{"compound": "RuCo₃", "space_group": "P6̄m2", "method": "DFT-LDA", "net magnetization [Bohr magnetons per atom]": 0.91}